Computed values

- c-boron arsenide, pair made of H in an interstitial position and substitutional Si on the As site, charge 0, Cs symmetry, local vibrational mode: the 3rd highest of 9: RPBE at r²SCAN's lattice harmonic wavenumber for a supercell of 64 lattice sites with single-k-point sampling 794 1/cm